DFT results

| formula | space group | method | result |
|---|---|---|---|
| Ge3As2Te6 | R3m | r2SCAN+rVV10 | product of resistivity and electron mean free path along the least favourable axis 319 ×10⁻¹⁶ Ω m² |
| Sc2Cu2Ga | P4/mbm | DFT (r2SCAN) | spectral extent of optical hyperbolicity 0.00 eV; absorptive part ε2 of the interband dielectric function averaged from 800 to 2500 nm 29 |
| MgNi3In2 | P6/mmm | DFT (r2SCAN) | modulus of rigidity 48.1 GPa; Young's modulus E 126 GPa; Poisson's ratio (μ) 0.31; theoretical density 7.14 g/cc; hydrostatic bulk modulus 107 GPa; Ranganathan–Ostoja-Starzewski anisotropy index 0.33 |
| ZrNiZn5 | P4/mmm | DFT (r2SCAN) | formation energy per atom -0.25 eV per atom |